First-principles data

compound  symmetry  system  method  remark  result
C5Nb2Ti2W  R3m  tin on the niobium site (Sn_{Nb}) (site 2 of 2), 1/8 substitution  optB88-vdW  doubtful: it includes the strain energy of another functional's geometry  ΔE_sub 6.65 eV
As3GeIr4La2  P-4m2  neutral arsenic interstitial (As_{i}), 30-atom cell, chemical potentials of the pure elements  r2SCAN+SOC  doubtful: it includes the strain energy of another functional's geometry  formation enthalpy 3.30 eV
Al6Ni3Pt  P3m1  (11-20)-oriented surface, 4.1-Å-thick slab  HISS  -  electronic DOS in a window of about ±0.2 eV centered on the Fermi energy 0.511 states/eV per atom
MnPtSe4  C2/m  sheet, 1 layer  rVV10  not the ground state  largest local magnetic moment (spin contribution) 3.031 μB